* CrTiCa2O6 in P4/mmm: PET-OMat-S (machine-learned potential) volume per atom 11.4 Å3/atom
* InHF2 in P4/mmm, (001) plane strained biaxially by -0.8%: PBEsol a 4.168 Å, lattice parameter c 3.683 Å, density 3.992 g cm⁻³, nearest-neighbor distance averaged over all atoms 1.963 Å, minimum distance from F to its nearest neighbors 2.084 Å, largest F–ligand distance in the first coordination shell 2.084 Å
* GeSiC in P3m1: PBEsol a 3.289 Å, lattice parameter c 8.779 Å, density 4.551 g cm⁻³, nearest-neighbor distance averaged over all atoms 2.008 Å
* NbGe in Fm-3m: LDA c44 25.31 GPa, Poisson's ratio (Voigt–Reuss–Hill average) 0.334, longitudinal acoustic velocity (polycrystalline average) 5.541 km s⁻¹, polycrystalline transverse sound velocity 2.766 km s⁻¹, Debye temperature ΘD from the average sound velocity 358.4 K
* MgInAlO4 in Imma, -0.75% biaxial strain in the (001) plane: r2SCAN me* 0.33 m0
* As, sheet, -2% biaxial strain in its plane: PBEsol ionization potential 4.05 eV
* ZrSi3C2Ge2 in R3m, at 4 GPa: BLYP electronic density of states near the Fermi level (within about 0.2 eV) 0.366 states/eV per atom
* NaBiO3 in C2/m: LDA (remark: doubtful) directionally averaged hole effective mass (harmonic mean) 4.660 m0
* Ge3CO8 in C2: PBEsol calculated band gap 3.41 eV
* anti-Ruddlesden-Popper Ca4P2O, (110) plane strained biaxially by +1.5%: LDA directionally averaged hole effective mass (harmonic mean) 0.399 m0, ΔE vs. the undeformed cell 3.897 meV/atom, average in-plane stress (tensile positive) 2.082 GPa
* V2YBaO6 in P-1: PBE+U a 5.561 Å, lattice parameter b 5.614 Å, lattice parameter c 7.905 Å
* NiIrRu2 in P-6m2: vdW-DF2 volume per atom 14.5 Å3/atom